| crystal | space group | system | method | remark | isotropic hyperfine interaction with the ²⁹Si nucleus [MHz] | b(²⁹Si) (A∥ = a + 2b) [MHz] |
|---|---|---|---|---|---|---|
| diamond cubic Si | Fd-3m | In on Si's site next to Pt on Si's site, charge 0, spin 1/2, about Cs symmetry, nucleus: Si with 1 Pt at 2.34 Å and 3 Si at 2.34 to 2.35 Å, with the most spin | HSE06 | the isotropic part lacks core polarization | -70.9 | -26.2 |
| 4H-SiC | No. 186 | Be_C center, 4H polytype, charge +3, spin 1/2, on the quasi-cubic site of C, about C1 symmetry, nucleus: Si with 3 C at 1.84 to 1.93 Å and 1 Be at 2.37 Å, 3.15 Å from the atom with the most spin | HSE06 | the isotropic part lacks core polarization | -47.7 | -7.03 |
| beta-Si3N4 | No. 176 | Si_N–Hf_Si complex, charge 0, spin 1/2, on the N site with 3 Si at a mean 1.74 Å, about C1 symmetry, nucleus: Si with 4 N at 1.71 to 1.73 Å, 5.14 Å from the atom with the most spin | DD-PBE0 on HSE06 geometries | the isotropic part lacks core polarization | -10.9 | -0.86 |